Crystal, Space group, Case, Method, Remark, CBM effective mass [m_0]
MoWS2Se2, -, "2D sheet, +1.5% biaxial strain in its plane", DFT (PBEsol), -, 0.39
Zn3LuPAs2, P-6m2, +0.5% uniaxial strain along [0001], PBEsol+U, -, 0.10
LuNaS2, R-3m, -, revPBE, -, 0.54
BiSbTe3, -, 2D sheet, DFT (PBE), -, 0.10
Al2GaInN4, P-6m2, -, DFT (r2SCAN), -, 0.19
Ti2ZrPb3O9, P4mm, -, DFT (LDA), -, 0.91
AgLuK2I6, Fm-3m, -, DFT (PBEsol), -, 0.22
Ga2BP3, Imm2, at 20 GPa, DFT (PBEsol), doubtful, 0.28
Na6S5O, P31m, +2.4% biaxial strain in the (0001) plane, RPBE, -, 0.36
AlBNAs, P-6m2, -0.5% biaxial strain in the (0001) plane, PBE+D3(BJ), -, 0.24
W2Mo2S7Se, Cm, -, GFN1-xTB (tight binding), doubtful, 1.00
Y2GaAlP4, Cm, -, DFT (PBEsol), -, 0.18